Computed values

With DFT (LDA), we obtain for trigonal tin silicide (SnSi5) in P3m1 (under biaxial strain of +2.4% in the (0001) plane) (remark: without LO-TO splitting) a highest zone-center phonon of 489 cm⁻¹. With CHGNet 0.3.0 (machine-learned potential), we obtain for monoclinic Li2MnO2F in Cc (under biaxial strain of +2% in the (001) plane) an energy relative to the unstrained cell of 2.965 meV/atom and a mean in-plane stress, positive in tension of 2.454 GPa.